Calculated properties

With DFT-r2SCAN, we obtain for trigonal AlAs3Ga4InN3 (space group #143) an E_f of -0.32 eV atom⁻¹.

Calculations on monoclinic SSe7Sn3V (space group #8) with rVV10 yield an E_f of -0.37 eV atom⁻¹.

Calculations on YClBr2 (space group C2/m) with optB88-vdW yield an E_f of -2.57 eV atom⁻¹.

Calculations on rhombohedral AlPSZn (space group #160) with DFT-PBEsol yield an E_f of -0.70 eV atom⁻¹.

With DFT (LDA), we obtain for monoclinic AsIr2S2Sb (space group #4) (remark: doubtful: it includes the strain energy of another functional's geometry) an E_f of -0.63 eV atom⁻¹.

Calculations on Ti4Au4Al3Tl (space group P-43m) with PET-OMat-S+D3(BJ) (machine-learned potential) yield an E_f of -0.30 eV atom⁻¹.

Calculations on Cs2TiBr5I (space group I4mm) with DFT-r2SCAN yield an E_f of -1.81 eV atom⁻¹.

Calculations on monoclinic Hf3S9TeZr2 (space group #8) with rVV10 yield an E_f of -1.60 eV atom⁻¹.

With rev-vdW-DF2, we obtain for Ti2Pt2GeSi (space group R3m) (remark: doubtful: it includes the strain energy of another functional's geometry) an E_f of -0.89 eV atom⁻¹.

In the lab, ZrB2 (P6/mmm) shows a formation enthalpy of -322.14 kJ/mol, or -1.1129 eV/atom (AlB2 type, 298 K). Calculations on AlB2-type ZrB2 (space group P6/mmm) with r2SCAN+SOC yield an E_f of -1.07 eV atom⁻¹.

Calculations on tetragonal Fr2I4Sn (space group #139) with r2SCAN+rVV10 (remark: doubtful: it includes the strain energy of another functional's geometry) yield an E_f of -1.43 eV atom⁻¹.

With DFT-r2SCAN, we obtain for trigonal Au2Ga2Zn (space group #164) an E_f of -0.17 eV atom⁻¹.

With TM, we obtain for HfRhSi (space group Pnma) an E_f of -1.16 eV atom⁻¹.

In experiments on KO (Cmce), the formation enthalpy is -494.1 kJ/mol for K2O2 (298.15 K). With DFT-HSE06, we obtain for KO (space group Cmce) an E_f of -1.03 eV atom⁻¹.

With r2SCAN+SOC, we obtain for In3AsS2 (space group Immm) an E_f of -0.50 eV atom⁻¹.

With DFT-HSE06, we obtain for cubic AuCuSi (space group #216) (remark: doubtful: it includes the strain energy of another functional's geometry) an E_f of 0.06 eV atom⁻¹.